Calculated properties

[DFT-HSE06] nickel monosilicide (space group Pmmn), applied [001]–[010] shear of +3.38%: average DOS within approximately ±0.2 eV of the Fermi level = 0.204 states/eV per atom, average electron speed at the Fermi level = 7.455 10⁵ m/s, E_strain = 5.478 meV per atom, shearing stress = 4.621 GPa
[DFT-r2SCAN] magnesium mercury selenide (MgHg2Se3) (space group P63mc) (remark: without LO-TO splitting): highest Γ-point phonon frequency = 301 cm-1
[HISS] ordered Sc0.25Al0.75N (space group Amm2): theoretical VBM–CBM gap = 5.14 eV
[DFT-r2SCAN] Cd2Zn3S2Te3 (space group R3m), +0.8% biaxial strain in the (0001) plane: mean atomic volume = 27.6 Å³ per atom